Simulation summary

Crystal; Symmetry; System; Theory; Density of states within about 0.2 eV of the Fermi level [states/eV per atom]; Mean Fermi velocity [10⁵ m/s]
BaGeCO; P3m1; on the lattice of PbGeCO; GGA-PBEsol; 0.998; 2.215